crystal, symmetry, case, method, result
Ca6O5F, C2/m, "selenium atom occupying an oxygen lattice site (site 3 of 3), substitution level 1/15", r²SCAN, unit-cell parameter a 5.983 angstrom; cell length b 10.34 angstrom; c-axis length 6.001 angstrom; average distance from the impurity site to the 6 nearest atoms 2.637 angstrom; per-atom volume change ΔV/V0 5.262 %
Mg3In2Ge3N8, P-4, -, HSE06, unit-cell parameter a 4.725 angstrom; c-axis length 9.042 angstrom
Ti2Mo2Ru, I4/mmm, "scandium atom occupying a titanium lattice site, substitution level 1/10", r²SCAN, unit-cell parameter a 3.117 angstrom; c-axis length 15.77 angstrom; average distance from the impurity site to the 14 nearest atoms 2.919 angstrom; per-atom volume change ΔV/V0 1.029 %
ZrTi2NiSi4, Pm, "tungsten atom occupying a titanium lattice site (4-fold site), dopant: W, 25%", r²SCAN, unit-cell parameter a 5.039 angstrom; cell length b 3.681 angstrom; c-axis length 6.432 angstrom; average distance from the impurity site to the 4 nearest atoms 2.611 angstrom; per-atom volume change ΔV/V0 -0.430 %